K3B2Ta2NbO12 (space group Amm2) by r2SCAN meta-GGA → energy of mixing from K3B2Ta3O12 and K3B2Nb3O12 in the P-62m structure 0.001 meV/atom